With r²SCAN+SOC, we obtain for chlorine substituting for fluorine (Cl_{F}) in a sheet of ZrP2O6F2 (1 of 6 replaced) (remark: doubtful) an electron affinity of 3.22 eV.
With DFT-HSE06, we obtain for the Tl5Br4I(100) surface (C2/m, #12) (film 13.5 angstroms in thickness) an electron affinity of 2.69 eV.
Calculations on the (010) surface of Sr2ScNbO6 (P21/c) (5.7 Å film) with DFT-r2SCAN yield an electron affinity of 1.45 eV.
With DFT (LDA), we obtain for the lithium tungsten oxide-IV(100) surface (film 9.8 angstroms in thickness) an electron affinity of 2.41 eV.